At the optB88-vdW//rev-vdW-DF2 level, the reaction Ir(CH3NC(CH3)NCH2)(CO)2* → Ir(CO)2* + CH3NC(CH3)NCH2* on Al/Ir-terminated IrAl(110) (remark: this method puts whole depositions too far uphill) shows a ΔE_rxn (species adsorbed separately) of -0.78 eV.
At the rev-vdW-DF2//r²SCAN+rVV10 level, the reaction O-H* + MoO2Cl2 → O-MoO2Cl* + HCl at a full inhibitor layer of methanesulfonic acid (bound by MeSO3H + OH* → CH3SO3* + H2O; 3.6 per nm²) on amorphous Al2O3 with 7.2 OH per nm² (1.11 nm² cell) (remark: not checked against measurements; one patch of a glass that a learned potential made; the slab has a lower form) shows a transition-state energy relative to the separated reactants of 1.19 eV, an energy barrier with respect to the adsorbed state of 1.88 eV, a ΔEr for forming the adsorbed products from the non-interacting reactants of 0.40 eV and a net reaction energy with reactants and products at infinite separation of 0.55 eV.
At the rev-vdW-DF2 on r²SCAN+rVV10 geometries level, the reaction Si-O + H2 → Si-H + H-O of one molecule with one Si-O bond in SiO2 glass with six Si atoms per OH group (represented by Si36O75H6) (single typical site: bond length 1.62 Å, Si under attack with 4 O neighbors, departing O with 2 Si neighbors and a bond angle of 131°) (remark: barely checked against measurements; the glass is a bond-switching model; probably about 0.2 eV too low, to judge by coupled cluster on molecules) shows a transition state energy ETS (referenced to the free gas and pristine glass) of 2.53 eV and an energy barrier relative to the most stable pre-reaction complex at the bond of 2.06 eV.
At the DFT-HSE06 level, a substitutional nitrogen impurity (N_O) in amorphous In-Ga-Zn-O of composition In:Ga:Zn = 10:1:1 (O site with Ga–O = 1.83 Å, Zn–O = 1.94 Å and In–O = 2.13 Å before defect formation) (remark: a learned potential made the glass; not checked against measurements, and a related check on crystals missed; a single hole may be bound too weakly; one site in one model; may include the glass's own relaxation) shows a (+/0) donor level below the conduction band of 0.44 eV, a (0/-) acceptor level below the conduction band of -0.13 eV, a (+/0) donor level above the valence band of 1.68 eV and a (0/-) acceptor level above the valence band of 2.25 eV.